First-principles data

| Compound | Space group | System | measured | Theory | Result |
|---|---|---|---|---|---|
| La3SrSb2 | P4/nmm, #129 | - | - | GGA-PBE | density 6.09 g/cm³; energy above competing phases 10 meV/atom; cohesive energy 4.18 eV/atom; states at Fermi level 1.11 per eV per atom |
| CuW2Ti | P4/nmm, #129 | - | - | r²SCAN | density 13.36 g/cm³; energy above competing phases -5 meV/atom; cohesive energy 6.24 eV/atom; states at Fermi level 0.37 per eV per atom |
| AlBaSi | P63/mmc, #194 | - | - | GGA-PBE | density 3.84 g/cm³; energy above competing phases -33 meV/atom; cohesive energy 3.69 eV/atom; states at Fermi level 0.52 per eV per atom |
| ThSiTe | Pmma, #51 | no spin | ThSiTe (tetragonal, P4/nmm): density = 7.97 g/cm³ (powder, directly measured) | r²SCAN | density 7.85 g/cm³; cohesive energy 5.31 eV/atom; states at Fermi level 0.127 per eV per atom |
| MgF2 | P-31m, #162 | - | MgF2 (P42/mnm): density = 3.18 g/cm³ (Irtran-1), cohesive energy = 4.91 eV per atom (heats of formation) | r²SCAN | density 3.23 g/cm³; energy above competing phases 40 meV/atom; cohesive energy 4.95 eV/atom |
| Sr3NTe | Pm-3m, #221 | - | - | r2SCAN+rVV10 | density 4.86 g/cm³; cohesive energy 3.74 eV/atom; states at Fermi level 0.363 per eV per atom |
| Rh3LaSi | Pm-3m, #221 | - | - | GGA-PBE | density 8.49 g/cm³; energy above competing phases 179 meV/atom; cohesive energy 5.86 eV/atom; states at Fermi level 0.09 per eV per atom |
| Hg2Nb2Ta4C3 | R-3m, #166 | - | - | r²SCAN | density 13.41 g/cm³; energy above competing phases 45 meV/atom; cohesive energy 6.72 eV/atom; states at Fermi level 0.40 per eV per atom |
| GdSI | Pmmn, #59 | - | GdSI (hexagonal, P-6): density = 4.98 g/cm³ (X-ray density) | r2SCAN+rVV10 | density 5.02 g/cm³; energy above competing phases 14 meV/atom; cohesive energy 4.97 eV/atom |
| GaZn2LiO4 | Pc, #7 | - | - | r²SCAN | density 5.02 g/cm³; cohesive energy 4.27 eV/atom |
| Ni2HfSi2 | I4/mmm, #139 | - | - | r²SCAN | density 8.76 g/cm³; energy above competing phases -8 meV/atom; cohesive energy 5.78 eV/atom; states at Fermi level 0.47 per eV per atom |
| NiRaSi | Pnma, #62 | - | - | r²SCAN | density 6.61 g/cm³; energy above competing phases 11 meV/atom; cohesive energy 4.02 eV/atom; states at Fermi level 0.66 per eV per atom |
| CaSiN2 | I-42d, #122 | - | - | r²SCAN | density 3.33 g/cm³; energy above competing phases -50 meV/atom; cohesive energy 5.51 eV/atom |
| Ni6Ac2La3Si6 | I4/mmm, #139 | - | - | r2SCAN+rVV10 | density 6.97 g/cm³; energy above competing phases 41 meV/atom; cohesive energy 5.33 eV/atom; states at Fermi level 0.76 per eV per atom |
| Cr3O2Cl2 | C2/m | - | - | r2SCAN+U+rVV10 | density 3.92 g/cm³; energy above competing phases 217 meV/atom |
| In2CuSe3Br | Cm, #8 | - | - | r²SCAN | density 5.16 g/cm³; energy above competing phases 65 meV/atom; cohesive energy 3.13 eV/atom |
| ordered Rb0.8K0.2F | I4/m, #87 | - | - | r²SCAN | density 3.65 g/cm³; energy above competing phases 5 meV/atom; cohesive energy 3.70 eV/atom |
| SrScB3O7 | Cmme | - | - | r²SCAN | density 4.00 g/cm³; energy above competing phases 30 meV/atom; cohesive energy 6.73 eV/atom |
| Ir2TlP2 | I4/mmm | - | - | r2SCAN+rVV10 | density 10.91 g/cm³; cohesive energy 5.33 eV/atom; states at Fermi level 0.18 per eV per atom |
| HfK2F6 | P-3m1, #164 | - | HfK2F6 (C2/c): density = 4.76 g/cm³ | r²SCAN | density 4.38 g/cm³; energy above competing phases 25 meV/atom; cohesive energy 5.17 eV/atom |
| BiHg2F7 | Cm | - | - | r²SCAN | density 9.12 g/cm³; energy above competing phases 53 meV/atom; cohesive energy 2.90 eV/atom |
| AlTe2 | C2/m, #12 | - | - | optB88-vdW | density 4.82 g/cm³; states at Fermi level 0.06 per eV per atom |
| Ir2ZrSi2 | I4/mmm, #139 | - | - | GGA-PBEsol | density 11.54 g/cm³; states at Fermi level 0.33 per eV per atom |
| alpha-LiAlO2 | R-3m | - | density = 3.41 g/cm³ (α) | r2SCAN+rVV10 | density 3.45 g/cm³; energy above competing phases -89 meV/atom; cohesive energy 5.78 eV/atom |